DFT results

AuBr, sheet
functional: r2SCAN
computed lowest direct bandgap: 2.413 eV

ZrSn2GeSi2N8 [Pm, #6], under uniaxial strain of -4.5% in the [001] direction
functional: HSE06
computed lowest direct bandgap: 2.726 eV

Na2O [Pn-3m], on the lattice of Ag2O
functional: PBE
computed lowest direct bandgap: 0.723 eV

As4S4TeSe [Imm2], +3% uniaxial strain along [100]
functional: r2SCAN+D3(BJ)
computed lowest direct bandgap: 1.850 eV

WMo3Te8 [P-6m2, #187]
functional: PBE0@PBE
computed lowest direct bandgap: 2.128 eV

SiBr4 [P21/c], +1.5% biaxial strain in the (100) plane, other dimensions held
functional: HSE06@PBE
computed lowest direct bandgap: 5.442 eV

Ba2ZrTiO6 [P4mm, #99], constrained to the Pb2ZrTiO6 lattice
functional: WC
computed lowest direct bandgap: 2.277 eV

carobbiite (KF), under an applied pressure of 8 GPa
functional: B3LYP
computed lowest direct bandgap: 9.445 eV
experiment: KF (rock-salt, Fm-3m) at ambient pressure: band gap = 11.0 eV (approximate)